Simulation summary

MnGeF6 (space group Fm-3m) was studied in r²SCAN+U, where its unsigned quadrupole coupling constant (QCC) of Ge equals 0.033 MHz, its highest nuclear quadrupole resonance frequency of germanium equals 0.005 MHz, its main component Vzz of the EFG tensor at F equals 16.7 ×10²¹ V/m² and its F quadrupolar asymmetry parameter ηQ equals 0.00.

In2MoO6 (space group P4_2/mnm) was studied in DFT-r2SCAN, where its unsigned quadrupole coupling constant (QCC) of Mo equals 2.23 MHz and its highest nuclear quadrupole resonance frequency of molybdenum equals 0.668 MHz.

SrO (strontia) (space group P6_3/mmc) was studied in DFT-r2SCAN, where its unsigned quadrupole coupling constant (QCC) of O equals 0.699 MHz and its highest nuclear quadrupole resonance frequency of oxygen equals 0.210 MHz.

LaNiZnSn2 (space group P4/nmm) was studied in DFT-r2SCAN, where its unsigned quadrupole coupling constant (QCC) of Ni equals 5.19 MHz, its highest nuclear quadrupole resonance frequency of nickel equals 2.59 MHz, its main component Vzz of the EFG tensor at Zn equals -3.43 ×10²¹ V/m², its Zn quadrupolar asymmetry parameter ηQ equals 0.00, its unsigned quadrupole coupling constant (QCC) of Zn equals 10.1 MHz and its highest nuclear quadrupole resonance frequency of zinc equals 3.04 MHz.

Within DFT-r2SCAN, La2Pt4CuSb3 (space group P-4m2) is found to have an unsigned quadrupole coupling constant (QCC) of Cu of 11.9 MHz and a highest nuclear quadrupole resonance frequency of copper of 5.93 MHz.

C38H30Cl2O2P2Ru (space group P-1) was studied in r²SCAN+rVV10, where its unsigned quadrupole coupling constant (QCC) of Cl equals 42.6 MHz and its highest nuclear quadrupole resonance frequency of chlorine equals 21.3 MHz.

Within DFT-r2SCAN, Sr3LaAl3TaO12 (space group Cmmm) is found to have an unsigned quadrupole coupling constant (QCC) of Ta of 440 MHz and a highest nuclear quadrupole resonance frequency of tantalum of 90.6 MHz.

Within DFT-r2SCAN, CaSc2Au4In (space group R-3m) is found to have an unsigned quadrupole coupling constant (QCC) of Sc of 13.4 MHz, a highest nuclear quadrupole resonance frequency of scandium of 2.88 MHz, a main component Vzz of the EFG tensor at In of 0.67 ×10²¹ V/m², an In quadrupolar asymmetry parameter ηQ of 0.00, an unsigned quadrupole coupling constant (QCC) of In of 12.6 MHz and a highest nuclear quadrupole resonance frequency of indium of 2.09 MHz.

CsMgInCl6 (space group P312) was studied in r²SCAN+rVV10, where its unsigned quadrupole coupling constant (QCC) of Mg equals 0.052 MHz, its highest nuclear quadrupole resonance frequency of magnesium equals 0.016 MHz, its main component Vzz of the EFG tensor at In equals 0.22 ×10²¹ V/m², its In quadrupolar asymmetry parameter ηQ equals 0.00, its unsigned quadrupole coupling constant (QCC) of In equals 4.17 MHz and its highest nuclear quadrupole resonance frequency of indium equals 0.695 MHz.

Within r²SCAN+rVV10, CrTe2I (space group C2/m) is found to have an unsigned quadrupole coupling constant (QCC) of I of 259 MHz and a highest nuclear quadrupole resonance frequency of iodine of 77.5 MHz.

LaNiCuAl (space group R3m) was studied in DFT-r2SCAN, where its unsigned quadrupole coupling constant (QCC) of Ni equals 28.8 MHz, its highest nuclear quadrupole resonance frequency of nickel equals 14.4 MHz, its main component Vzz of the EFG tensor at Cu equals 7.99 ×10²¹ V/m², its Cu quadrupolar asymmetry parameter ηQ equals 0.00, its unsigned quadrupole coupling constant (QCC) of Cu equals 42.5 MHz and its highest nuclear quadrupole resonance frequency of copper equals 21.2 MHz.

Within r²SCAN+rVV10, InGaAsP (space group R3m) is found to have an unsigned quadrupole coupling constant (QCC) of Ga of 2.76 MHz, a highest nuclear quadrupole resonance frequency of gallium of 1.38 MHz, a main component Vzz of the EFG tensor at As of 5.12 ×10²¹ V/m², an As quadrupolar asymmetry parameter ηQ of 0.00, an unsigned quadrupole coupling constant (QCC) of As of 38.5 MHz and a highest nuclear quadrupole resonance frequency of arsenic of 19.3 MHz.